Crystal & Symmetry & System & Theory & Remark & Result \\
\hline
Cs3AsSe3 & P2_13 & - & HSE06+D3 & - & magnetic moment 0.0 μ_B/atom \\
ScGa3 & I4/mmm & - & r2SCAN & - & magnetic moment 0.0 μ_B/atom \\
Li3Ca2PN4 & C2/m & - & r2SCAN & - & magnetic moment 0.0 μ_B/atom \\
Mg2ScO2(BO3) & Pbam & (111) surface & r2SCAN & about 0.4 eV less on a face of like energy & semi-local DFT electron affinity (EA) 1.86 eV; ionisation potential from a semi-local functional 6.06 eV \\
Mg10(CN2)9Cl2 & P-3m1 & - & r2SCAN+rVV10 & - & theoretical band gap 4.3 eV \\
CsCuThSe2S & Cmcm & (130) face & r2SCAN & - & specific surface energy 0.4 J/m2 \\
NaTl11Pa4F32 & Amm2 & - & PBE0 & - & magnetic moment 0.0 μ_B/atom \\
HgIn2SnP4 & P-42m & - & PBEsol & - & bulk modulus K 66 GPa \\
In12Ga4BiP15 & P-4m2 & - & G0W0@r2SCAN (with r2SCAN's spin-orbit coupling added) & - & theoretical direct QP gap (G₀W₀+SOC) 1.06 eV; theoretical energy difference between the lowest direct and fundamental quasiparticle gaps (G₀W₀ including spin–orbit coupling) 0.00 eV \\
Li2TeO4 & P21/c & (100) surface & r2SCAN+rVV10 & - & ionisation potential from a semi-local functional 5.51 eV; semi-local DFT electron affinity (EA) 2.73 eV \\
RhPdAuIn2 & Amm2 & (011) surface & r2SCAN+rVV10 & - & specific surface energy 1.5 J/m2 \\
LaAlI6 & P-1 & - & HSE06 & - & theoretical minimum direct band gap 3.86 eV \\